rev-vdW-DF2 on r2SCAN+rVV10 geometries run on hydrogenated a-SiC containing 42 atom % H (Si₄₀C₄₄H₆₀ supercell), reaction Si-H + NH3 → Si-NH2 + H2 of one molecule with one Si-H bond, at one 1.48 Å bond picked as typical, with the attacked Si bonded to 1 H, 1 C and 2 Si, and the leaving H to 1 Si (remark: not checked against measurements; the glass is a bond-switching model) finished: energy of the unreacted molecule adjacent to the bond vs. the isolated molecule and guest-free glass = -0.13 eV
PBE0-D3(BJ) on r2SCAN+rVV10 geometries run on hydrogenated amorphous silicon carbonitride (SiCN:H) with 39% H (modelled as Si36N22C28H54), reaction Si-C + NH3 → Si-NH2 + H-C of one molecule with one Si-C bond, at one 1.92 Å bond picked for a low transition state, with the attacked Si bonded to 2 N and 2 C, and the leaving C to 1 H and 3 Si at angles of 93°, 102° and 146° to the bond (remark: not checked against measurements; the glass is a bond-switching model) finished: energy of the unreacted molecule adjacent to the bond vs. the isolated molecule and guest-free glass = -0.44 eV
r2SCAN on r2SCAN+rVV10 geometries run on a-SiOCN containing 11 at.% H (Si₄₀O₄₀N₁₈C₁₀H₁₄ cell), reaction Si-C + H2 → Si-H + H-C of one molecule with one Si-C bond, attack on one representative Si center with 1 O, 2 N and 1 C neighbors, breaking its 1.84 Å bond to C with 2 H and 2 Si neighbors at 106°, 113° and 114° to that bond (remark: not checked against measurements; the glass is a bond-switching model) finished: energy of the unreacted molecule adjacent to the bond vs. the isolated molecule and guest-free glass = -0.04 eV
PBE0-D3(BJ) on r2SCAN+rVV10 geometries run on porous organosilicate glass (SiCOH) with a CH3:Si ratio of 2:3 (Si₂₇C₁₈O₄₅H₅₄ model), reaction Si-O + HF → Si-F + H-O of one molecule with one Si-O bond, a single typical 1.62 Å bond between the attacked Si (bound to 3 O, 1 C) and the leaving O (bound to 2 Si, bond angle 141°) (remark: not checked against measurements; the glass is a bond-switching model) finished: energy of the unreacted molecule adjacent to the bond vs. the isolated molecule and guest-free glass = -0.39 eV
rev-vdW-DF2 on r2SCAN+rVV10 geometries run on borophosphosilicate glass with three B and two P to 14 Si (modelled as Si28B6P4O75), reaction P-O + NH3 → P-NH2 + H-O of one molecule with one P-O bond, at one 1.57 Å bond picked as typical, with the attacked P bonded to 4 O, and the leaving O to 1 P and 1 Si at an angle of 138° to the bond (remark: not checked against measurements; the glass is a bond-switching model; other bonds change too) finished: energy of the unreacted molecule adjacent to the bond vs. the isolated molecule and guest-free glass = -0.38 eV
PBE0-D3(BJ) on r2SCAN+rVV10 geometries run on amorphous SiO2 of low density, reaction Si-O + H2O → Si-OH + H-O of one molecule with one Si-O bond, at one 1.63 Å bond picked as typical, with the attacked Si bonded to 4 O, and the leaving O to 2 Si at an angle of 136° to the bond (remark: not checked against measurements; the glass is a bond-switching model) finished: energy of the unreacted molecule adjacent to the bond vs. the isolated molecule and guest-free glass = -0.05 eV
r2SCAN on r2SCAN+rVV10 geometries run on amorphous Si2N2O, reaction Si-O + H2 → Si-H + H-O of one molecule with one Si-O bond, at one 1.65 Å bond picked as typical, with the attacked Si bonded to 1 O and 3 N, and the leaving O to 2 Si at an angle of 115° to the bond (remark: not checked against measurements; a learned potential made the glass) finished: energy of the unreacted molecule adjacent to the bond vs. the isolated molecule and guest-free glass = 0.62 eV
r2SCAN on r2SCAN+rVV10 geometries run on Si₃₆F₈O₆₈ model of FSG (SiOF) containing 7 atom % F, reaction Si-F + HF → Si-F + HF of one molecule with one Si-F bond, one bond (1.58 Å) selected as representative, nearest neighbors of the attacked Si: F 1.58 Å, O 1.60 Å, O 1.61 Å, O 1.61 Å, leaving F bonded to 1 Si (remark: not checked against measurements; the glass is a bond-switching model) finished: energy of the unreacted molecule adjacent to the bond vs. the isolated molecule and guest-free glass = -0.29 eV
PBE0-D3(BJ) on r2SCAN+rVV10 geometries run on carbon-doped oxide (SiCOH) with one CH3 for every three Si (amorphous Si₃₀C₁₀O₅₅H₃₀ model), reaction Si-CH3 + HF → Si-F + CH4 of one molecule with one Si-CH3 bond, at a typical Si–C linkage of 1.84 Å, target Si bonded to 3 O and 1 C, leaving C to 3 H and 1 Si, with Si–C–X angles of 111°, 111° and 111° (remark: not checked against measurements; the glass is a bond-switching model) finished: energy of the unreacted molecule adjacent to the bond vs. the isolated molecule and guest-free glass = -0.50 eV